Crystal  Case  Method  Remark  Result
non-crystalline In-Zn oxide of metal composition In:Zn = 5:1  In atom (bonded to 5 O; to 6 O without the defect; 3.14 Å from the defect) at interstitial H (charge -1; as a hydroxyl; nearest metals In at 2.4 Å, In at 2.6 Å, In at 2.6 Å, In at 2.9 Å and In at 3.0 Å)  HSE06 on r²SCAN geometries  such values missed their lab check, which had only other elements; a learned potential made the glass; it may ionize in a larger cell; metals trap two of the electrons, and in HSE06 such forms are almost never as stable as charge +1; includes a lasting rearrangement of the glass  quadrupole coupling C_Q of ¹¹⁵In 317 MHz
non-crystalline In-Ga oxide of metal composition In:Ga = 3:1  In atom (bonded to 5 O and 1 H; to 6 O without the defect; 2.05 Å from the defect) at an O vacancy holding two H (charge +2; as one H on metal and a hydroxyl; the missing O was bonded to 2 In and 2 Ga; nearest metals Ga at 2.0 Å, In at 2.2 Å, Ga at 2.2 Å, In at 2.7 Å and Ga at 3.4 Å)  LAK on r²SCAN geometries  such values missed their lab check, which had only other elements; a learned potential made the glass  quadrupole coupling C_Q of ¹¹⁵In -199 MHz
a-In–Ga–Zn–O with cation ratio In:Ga:Zn = 4:2:3  In atom (bonded to 4 O and 1 H; to 5 O without the defect; 2.00 Å from the defect) at an O vacancy holding one H (charge +1; as H on metal; the missing O was bonded to 1 In, 1 Ga and 1 Zn; nearest metals Ga at 1.8 Å, In at 2.1 Å, Zn at 2.4 Å, In at 3.2 Å and Zn at 3.3 Å)  LAK on r²SCAN geometries  such values missed their lab check, which had only other elements; a learned potential made the glass  quadrupole coupling C_Q of ¹¹⁵In 118 MHz
InGaZnO<sub>4</sub> (amorphous, quench rate = 3 K/ps)  In atom (bonded to 5 O at 2.05 to 2.18 Å), defect-free quenched configuration #3  r2SCAN  such values missed their lab check, which had only other elements; a learned potential made the glass  quadrupole coupling C_Q of ¹¹⁵In 148 MHz; field-gradient asymmetry η 0.45